Calculated properties

r²SCAN predicts that Ni8IrS8 [Fm-3m] has a density of states at the Fermi level of 0.67 per eV per atom.